DFT results

monoclinic zirconia, La(Zr)-Ta(Zr) pair, charge +1, spin 1/2, about C1 symmetry, nucleus: Zr with 7 O at 2.01 to 2.71 Å, 2.71 Å from the atom with the most spin by r2SCAN on HSE06 geometries (remark: not checked against measurements; a lower, rearranged state exists; the sign means little, as η is near 1) -> quadrupolar coupling constant of ⁹¹Zr -26.4 MHz